Simulation summary

DFT (r2SCAN) run on an O vacancy with added N near the interface of amorphous SiO2 on amorphous InGaZnO4, 2.2 Å into the amorphous InGaZnO4 from interface 1 (remark: one site in one model; shallow levels aren't counted; the passivant doesn't stay bonded at the defect; includes a wider rearrangement of the stack; a more oxidized form may be more stable) finished: lowest-formation-energy charge state with the Fermi level at the valence band edge of amorphous InGaZnO4 = 5 e
TASK run on Ga substituting for Hf near the a-HfO2/a-InGaZnO4 interface, a-HfO2 side, 2.0 Å from interface 2, site with 6 O nearest neighbors (remark: one site in one model; shallow levels aren't counted) finished: lowest-formation-energy charge state with the Fermi level at the valence band edge of amorphous InGaZnO4 = 1 e, stable charge q with the Fermi energy at the amorphous InGaZnO4 conduction-band edge = -1 e